Calculations on gaseous Al(MeCp) (name: (methylcyclopentadienyl)aluminium) with ωB97M-V without VV10//ωB97X-D3(BJ) yield a μ_tot of 1.18 D. With r2SCAN, we obtain for wurtzite-type ZnO with beryllium substituted on 8.33% of the cation sites ((0001) film at -1% biaxial strain, one quasi-random Zn44Be4O48 cell, single domain) (remark: the same calculation in r2SCAN+rVV10 missed its lab check) a d33,f (clamped film, out-of-plane) of 4.34 pm/V. With RPBE-D3//r²SCAN+rVV10, we obtain for SiMe4 adsorbed on Si(100)-(2×1), with one F on each dimer atom (coverage 0.85 per nm², intact) (remark: not checked against measurements) an Ead (negative values indicate attraction to the surface) of -0.25 eV. With r²SCAN+rVV10, we obtain for Al,Ce-codoped t-Hf0.5Zr0.5O2 (P42/nmc) with 12.5% Al and 6.25% Ce on the cation sublattice and 3.12% of O sites vacant for charge compensation (stress-free, one quasi-random Hf13Zr13Al4Ce2O62 cell) (remark: the tetragonal cell is distorted, and is tetragonal only on average) a mass density of 7.579 g/cm³ and an effective polar-mode frequency of 274 cm^-1. With PBE0-D3(BJ), we obtain for the gas-phase reaction Ge(NMe2)3 → Ge(NMe2)2 + NMe2 (remark: not checked against measurements) a bond dissociation enthalpy at 298 K of 104.1 kJ/mol and a reaction entropy at a temperature of 298 K and a pressure of 1 bar of 180 J/(mol K). With r²SCAN-D4//ωB97X-D3(BJ), we obtain for gaseous PtF (name: platinum monofluoride) (remark: not checked against measurements; includes a large, rough spin-orbit shift; a ground state's spin is unsure) an adiabatic ionization energy of 9.79 eV. Calculations on SiH2OCH(CH3)2* → SiHOCH(CH3)2* + H* on the Si-terminated C54-TiSi2(111) surface with harmonic transition-state theory on RPBE//rev-vdW-DF2 yield a 200 °C forward rate constant, log10(k/s⁻¹) of 8.9, a 300 °C forward rate constant, log10(k/s⁻¹) of 9.7, a 400 °C forward rate constant, log10(k/s⁻¹) of 10.2 and a log10 of the reverse rate constant in s⁻¹ at 300 °C, per site at unit coverages of 8.0. Calculations on an O atom (bonded to 3 Rh of the surface) of reacted RuO4 (split into O3Ru (on Rh) and O (on Rh)) on adsorbate-free Rh(111) (coverage 1.01 per nm²) with RPBE ΔSCF on r²SCAN+rVV10 geometries (remark: its lab check passed, but had no case like this; other products may be lower) yield an O 1s BE (vs. EF, one-point calibration to experiment) of 529.97 eV. With r2SCAN, we obtain for a Ga atom (bonded to 5 O at 1.89 to 2.10 Å) in low-density amorphous structure of InGaZnO4 at 5.53 grams per cubic centimetre (defect-free, quenched sample 1) (remark: such values missed their lab check; a learned potential made the glass) a ⁷¹Ga C_Q of 12.0 MHz and an electric-field-gradient (EFG) asymmetry η of 0.78. With r2SCAN, we obtain for P-site Ga (GaP) in zinc-blende InP (F-43m) (net spin 1 μB at charge -1 and 0 μB at charge -2) (remark: this method missed its lab check) a (-/2-) level relative to the valence band maximum of 0.87 eV and a (-/2-) level's depth below the conduction band minimum of 0.16 eV. Calculations on the gas-phase reaction MoO2Cl2 + NH3 → MoO2Cl(NH2) + HCl with ωB97M(2)//PBE0-D3(BJ) (remark: not checked against measurements) yield a ΔH(298 K) of reaction of 46.7 kJ/mol. Calculations on silicon at a coherent Σ3 (111)[1-10] twin boundary in face-centered cubic iridium (substituting for Ir, 1.3 solute atoms per nm²) with LAK + Landauer transport (remark: the same calculation in r2SCAN missed its lab check on pure metals' clean boundaries; may not be converged) yield an increase in resistance-area product over the clean boundary of 0.113 fΩ m², a RA of 0.213 fΩ m², an average reflection probability R of 28.3 % and a Landauer conductance per unit area of 1.333 ×10¹⁵ S/m². Calculations on gas-phase dissociative attachment (e + Pt(OAc)2 → OAc⁻ + Pt(OAc)) with r²SCAN-D4//ωB97X-D3(BJ) (remark: not checked against measurements) yield a thermodynamic threshold (T = 0 K) of 1.87 eV. Calculations on a freestanding 1.12 nm thick membrane with (100) surface orientation, made of orthorhombic PtSi (Pnma) (16 atomic layers, both faces Si-terminated and cut 0.96 Å above the next Pt layer) with r2SCAN (remark: not checked against measurements) yield an excess energy with respect to bulk at 0 K of 0.266 eV/atom and an excess energy normalized by the nominal surface area at 0 K of 1.59 J m-2. With transition-state theory on r²SCAN+rVV10, we obtain for bis(ethylcyclopentadienyl)ruthenium adsorbed on a full inhibitor layer of butylamine (bound by BuNH2 → C4H10N* + ½ H2; 2.5 per nm²), less one molecule per cell, on clean ruthenium (0001) surface (1.57 nm² cell, gas at 10 Pa) (remark: not checked against measurements; with estimated vibrations) a log10 θ_mol,eq (fractional, non-reactive) at 250 °C of 0.0. Calculations on MeNH2 adsorbed on β-Si3N4(0001) with 6.0 NH2 and 6.0 NH per nm² (coverage 0.67 per nm², intact) with HSE06-D3//r²SCAN+rVV10 (remark: not checked against measurements) yield an Ead (negative values indicate attraction to the surface) of -0.34 eV. Calculations on Pca2₁ HfO2 with 3.12% Sr on cation sites, compensated by vacancies on 1.56% of O sites ((111) film at 0% biaxial strain, one quasi-random Hf31SrO63 cell, single domain, axis 1 the long one and 3 along the polarization as counted from fluorite) with r2SCAN (remark: not checked against measurements) yield a stiffness coefficient C11 of 368 GPa, a stiffness coefficient C22 of 390 GPa, a stiffness coefficient C33 of 389 GPa, a stiffness coefficient C23 of 126 GPa, a stiffness coefficient C13 of 108 GPa and a stiffness coefficient C12 of 139 GPa. Calculations on the gas-phase ion-pair formation e⁻ + Nb(OMe) → Nb⁺ + OCH3⁻ + e⁻ with B2GP-PLYP-D3(BJ)//ωB97X-D3(BJ) (remark: not checked against measurements; an atom's spin-orbit lowering may be too small) yield a thermodynamic threshold (T = 0 K) of 9.49 eV. Calculations on rock-salt TeY (r2SCAN structure) with r²SCAN + Boltzmann transport with a constant mean free path (remark: this method missed its lab check; without dispersion, so weakly bound layers or chains may lie too far apart; the lattice has imaginary phonons at 295 K in one or more functionals) yield an ordinary low-field Hall coefficient RH at 295 K (negative for electrons) of -2.92 ×10⁻¹⁰ m³/C. With a collision-limit estimate on ωB97M(2)//PBE0-D3(BJ), we obtain for the gas-phase reaction AsMe2 → AsMe + Me (remark: not checked against measurements) an upper-limit estimate of log10(k∞ / s⁻¹) at T = 200 °C of -10.7, an upper-limit estimate of log10(k∞ / s⁻¹) at T = 300 °C of -5.8 and an upper-limit estimate of log10(k∞ / s⁻¹) at T = 400 °C of -2.4. With non-spin-polarized r²SCAN+rVV10//rev-vdW-DF2 in VASP, we obtain for the reaction cyclo[CH(SiH2)CHCHCHCH]* → (Cp)* + SiH2* on NiSi2(111) (remark: the same calculation in rev-vdW-DF2 missed its lab check; these minima needn't be the lowest) an ETS − E_min, with min the local minimum just before the transition state of 0.520 eV and an ETS − E(local minimum just after the TS) of 0.844 eV. With LAK on r²SCAN geometries, we obtain for an In atom (bonded to 5 O; 3.97 Å from the defect) at interstitial H (charge -1; as a hydroxyl; nearest metals In at 2.4 Å, In at 2.5 Å, In at 2.6 Å, In at 2.7 Å and In at 2.9 Å) in amorphous In-Ga-Zn oxide (In:Ga:Zn = 10:1:1) (remark: such values missed their lab check, which had only other elements; a learned potential made the glass; the structure isn't a minimum in HSE06; it may ionize in a larger cell; metals trap two of the electrons, and in HSE06 such forms are almost never as stable as charge +1; includes a lasting rearrangement of the glass) an indium-115 quadrupolar coupling C_Q of -149 MHz. With r²SCAN on HSE06 geometries, we obtain for a nitrogen–gallium divacancy (VN–VGa) in wurtzite GaN (P6_3mc) (charge +3, spin 3/2, about Cs symmetry) (remark: a state with opposed spins is lower; the ground state is unsure) a total gallium spin population of -0.04 electrons and a total nitrogen spin population of 3.04 electrons. With RPBE + Boltzmann transport, we obtain for D022 NbPd3 (I4/mmm) (remark: the same calculation in r2SCAN missed its lab check) an electrical resistivity due to phonon scattering at 373 K, current along a of 15.8 micro-ohm cm, a phonon-limited electrical resistivity along c at 373 K of 29.1 micro-ohm cm and a direction-averaged phonon-limited resistivity at 373 K of 18.6 micro-ohm cm. With harmonic transition-state theory on rev-vdW-DF2, we obtain for the reaction CH3CCHC(CH2)O* → CH3CCHC(CH)O* + H* on Mo(321) (remark: this method missed its lab check on barriers) a 200 °C forward rate constant, log10(k/s⁻¹) of 6.6, a 300 °C forward rate constant, log10(k/s⁻¹) of 7.7, a 400 °C forward rate constant, log10(k/s⁻¹) of 8.5 and a log10 of the reverse rate constant in s⁻¹ at 300 °C, per site at unit coverages of 3.0. Calculations on an isolated Rb⁰–Nb⁰ atom pair (lowest electronic state found, spin-unrestricted) with scalar-relativistic r²SCAN yield a ⟨S²⟩ at 0.3 Å of 2.01, a ⟨S²⟩ at 0.35 Å of 0.00, a ⟨S²⟩ at 0.4 Å of 0.00, a ⟨S²⟩ at 0.45 Å of 0.00, a ⟨S²⟩ at 0.5 Å of 2.01 and a ⟨S²⟩ at 0.6 Å of 2.00. Calculations on a slab model of the tetragonal ZrO2 (101) surface (P42/nmc, free-standing, 8 cation layers) (indexed on a 3.6 × 3.6 × 5.2 Å cell, with 4 × (O replaced by 2 F) on each face per 45 Å² cell) with r²SCAN+rVV10 (remark: not checked against measurements; it may have no barrier to the lower form; only metastable; the k-mesh can miss a band edge) yield an ionisation energy on the higher-vacuum-level side of 9.21 eV, an ionization potential (IP) at the face with the lower vacuum level of 9.18 eV, a χ (face with higher E_vac) of 4.77 eV, an electron affinity of the surface with the lower vacuum level of 4.74 eV and a calculated energy band gap (counting any surface states) of 4.44 eV. Calculations on an isolated Na⁰–Si⁰ atom pair (lowest electronic state found, relative to the separate atoms) with scalar-relativistic Hartree-Fock (remark: not checked against measurements) yield a pair potential V(r) at r = 0.8 Å of 95.96 eV, a pair potential V(r) at r = 0.9 Å of 59.81 eV, a pair potential V(r) at r = 1 Å of 39.13 eV, a pair potential V(r) at r = 1.1 Å of 26.85 eV, a pair potential V(r) at r = 1.2 Å of 19.21 eV and a pair potential V(r) at r = 1.3 Å of 14.19 eV. With r²SCAN+rVV10//rev-vdW-DF2, we obtain for the reaction cyclo[C(CH2CH3)(SiH2)CHCHCHCH]* → (EtCp)* + SiH2* on Ni/Si-terminated NiSi(111) (remark: the same calculation in rev-vdW-DF2 missed its lab check; a lower path, on which other bonds change too, may exist) a forward activation barrier from the adsorbed reactant of 1.07 eV. With harmonic transition-state theory on optB88-vdW//rev-vdW-DF2, we obtain for loss of one I atom from adsorbed SiClI to the surface, forming SiCl* and I*, on Si-terminated TaSi2(10-12) (remark: the same calculation in rev-vdW-DF2 missed its lab check on barriers) a 200 °C forward rate constant, log10(k/s⁻¹) of 12.2, a 300 °C forward rate constant, log10(k/s⁻¹) of 12.3 and a 400 °C forward rate constant, log10(k/s⁻¹) of 12.4. With ωB97M-V without VV10//ωB97X-D3(BJ), we obtain for gaseous Hf(CF3)(OMe)3 (name: trimethoxo(trifluoromethyl)hafnium) (remark: not checked against measurements) an orientationally averaged static electronic polarizability of 16.2 Å3. Calculations on Gd on Al's site in wurtzite AlN (P63mc) (neutral, 1e20 defects/cm³) with r²SCAN + T-matrix and Boltzmann transport (remark: this method missed its lab check) yield an average phonon-defect relaxation rate 1/τ at 2 THz, force-constant change only of 0.84 ns⁻¹, an average phonon-defect relaxation rate 1/τ at 3 THz, force-constant change only of 5.6 ns⁻¹, an average phonon-defect relaxation rate 1/τ at 4 THz, force-constant change only of 29 ns⁻¹, an average phonon-defect relaxation rate 1/τ at 6 THz, force-constant change only of 210 ns⁻¹, an average phonon-defect relaxation rate 1/τ at 8 THz, force-constant change only of 93 ns⁻¹ and an average phonon-defect relaxation rate 1/τ at 12 THz, force-constant change only of 31 ns⁻¹.